DFT results

[PBEsol] K2ZrI4Br2 (I4/m): E_f = -1.49 eV atom⁻¹
[LDA] Ga2Al3NSb4 (R3m) (remark: doubtful: it includes the strain energy of another functional's geometry): E_f = -0.11 eV atom⁻¹
[rMS-RPBEl] HgTiPt₆ (No. 123) (remark: doubtful: it includes the strain energy of another functional's geometry): E_f = -0.50 eV atom⁻¹
[PBEsol] Mg₂SSe (No. 122): E_f = -1.31 eV atom⁻¹
[mBEEF] Mo₃IrPtAl₃ (No. 143), P3-type order, 58% pairs of dissimilar atoms (remark: doubtful: it includes the strain energy of another functional's geometry): E_f = -0.33 eV atom⁻¹
[r2SCAN] ScPb2TaO6 (P21/c): E_f = -2.60 eV atom⁻¹
[MACE-MPA-0 (machine-learned potential)] SnPd3Te6 (R3m): E_f = -0.33 eV atom⁻¹
[TPSS] HfZrPtTe₆ (No. 156) (remark: doubtful: it includes the strain energy of another functional's geometry): E_f = -0.69 eV atom⁻¹
[r2SCAN] Cd3SnSe3Te (Amm2): E_f = -0.51 eV atom⁻¹
[r2SCAN] Sr3Cd2SnGe (C2/m): E_f = -0.56 eV atom⁻¹
[MACE-MPA-0 (machine-learned potential)] Mg6SSeTe4 (P3m1): E_f = -1.02 eV atom⁻¹
[rVV10] As₂OS₂ (No. 129): E_f = -0.42 eV atom⁻¹
[PBEsol+D3] K₂GeBr₆ (No. 87): E_f = -1.53 eV atom⁻¹
[PBEsol] Hf8CoPd3 (P4/mmm): E_f = -0.46 eV atom⁻¹
[SevenNet-0 (machine-learned potential)] Ti₄InSn (No. 187): E_f = -0.28 eV atom⁻¹
[OFR2] TiNi2Si6 (P-3m1): E_f = -0.33 eV atom⁻¹
[SevenNet-0 (machine-learned potential)] BaMg₂La (No. 225): E_f = -0.02 eV atom⁻¹
[MACE-MPA-0 (machine-learned potential)] Hf₅Sb₄ (No. 87): E_f = -0.47 eV atom⁻¹
[r2SCAN] WPt₃ (No. 194): E_f = -0.22 eV atom⁻¹
[PBEsol] CuPbF₆ (No. 143) (remark: doubtful): E_f = -1.73 eV atom⁻¹
[rev-vdW-DF2] PdGeO₃ (No. 12): E_f = -1.17 eV atom⁻¹
[SCAN+rVV10] Nb₁₀Pb₇ (No. 162): E_f = 0.14 eV atom⁻¹
[HSE06] Ta₂IrAl₃ (No. 194) (remark: doubtful: it includes the strain energy of another functional's geometry): E_f = -0.69 eV atom⁻¹
[LAK] Ru3Ni2Al5 (P2/m) (remark: doubtful: it includes the strain energy of another functional's geometry): E_f = -0.77 eV atom⁻¹
[vdW-DF2] NaAlSiTe4 (I-4): E_f = -0.46 eV atom⁻¹
[r2SCAN] MnP (No. 62) (remark: doubtful): E_f = -0.55 eV atom⁻¹ [expt.: formation enthalpy = -27 kcal/mol (298 K)]
[r2SCAN] Rh₃Al₄ (No. 166): E_f = -0.99 eV atom⁻¹
[r²SCAN+SOC] ZrNb₂C₂ (No. 71): E_f = -0.79 eV atom⁻¹
[r2SCAN] MgZnO2 (Pna21): E_f = -2.30 eV atom⁻¹
[r2SCAN] IrAgNi₂Al₄ (No. 107): E_f = -0.54 eV atom⁻¹
[PBEsol] HfTaNb₂W₄ (No. 12): E_f = 0.02 eV atom⁻¹
[PBEsol] Hf₄TiW (No. 38): E_f = 0.10 eV atom⁻¹